Simulation summary

With r2SCAN+rVV10, we obtain for O3-lithium titanium disulfide a modulus of rigidity of 48 GPa and an elastic modulus (E) of 115 GPa.
With r2SCAN, we obtain for Co<sub>3</sub>ScB<sub>2</sub> (P6/mmm, no. 191) a modulus of rigidity of 144 GPa and an elastic modulus (E) of 357 GPa.
Calculations on Mo<sub>3</sub>Si<sub>4</sub> (I4/mmm, no. 139) with r2SCAN yield a modulus of rigidity of 175 GPa and an elastic modulus (E) of 418 GPa.
Calculations on Ga<sub>6</sub>Mn<sub>2</sub>Hf<sub>3</sub> (Pmmn, no. 59) with r2SCAN yield a modulus of rigidity of 74 GPa and an elastic modulus (E) of 182 GPa.
Calculations on Sn<sub>4</sub>Se<sub>4</sub>Br (I4/m, no. 87) with r2SCAN+rVV10 yield a modulus of rigidity of 15 GPa and an elastic modulus (E) of 38 GPa.
Calculations on Ag<sub>3</sub>NaO<sub>2</sub> (Ibam, no. 72) with r2SCAN yield a modulus of rigidity of 16 GPa and an elastic modulus (E) of 44 GPa.
With r2SCAN, we obtain for Au<sub>3</sub>Hf (Pmmn, no. 59) a modulus of rigidity of 53 GPa and an elastic modulus (E) of 144 GPa.
Calculations on Nb<sub>3</sub>SiC (Cmcm, no. 63) with r2SCAN yield a modulus of rigidity of 124 GPa and an elastic modulus (E) of 316 GPa.
With r2SCAN, we obtain for YHf4N4 (I4/m) a modulus of rigidity of 137 GPa and an elastic modulus (E) of 339 GPa.
Calculations on Ti<sub>2</sub>ScN (Cmmm, no. 65) with r2SCAN+rVV10 yield a modulus of rigidity of 76 GPa and an elastic modulus (E) of 190 GPa.
Calculations on Ru<sub>3</sub>Mn (P6<sub>3</sub>/mmc, no. 194) with r2SCAN yield a modulus of rigidity of 133 GPa and an elastic modulus (E) of 335 GPa.
Calculations on NaSbTe<sub>2</sub> (R-3m, no. 166) with r2SCAN yield a modulus of rigidity of 19 GPa and an elastic modulus (E) of 47 GPa.
Calculations on Lu<sub>2</sub>CBi (P6<sub>3</sub>/mmc, no. 194) with r2SCAN yield a modulus of rigidity of 53 GPa and an elastic modulus (E) of 133 GPa.
Calculations on In<sub>2</sub>SrAs<sub>2</sub> (R-3m, no. 166) with r2SCAN yield a modulus of rigidity of 32 GPa and an elastic modulus (E) of 79 GPa.
With r2SCAN, we obtain for IrCu (R-3m) a modulus of rigidity of 107 GPa and an elastic modulus (E) of 281 GPa.
With r2SCAN+rVV10, we obtain for Te<sub>2</sub>SeO<sub>7</sub> (Pmn2<sub>1</sub>, no. 31) a modulus of rigidity of 20 GPa and an elastic modulus (E) of 51 GPa.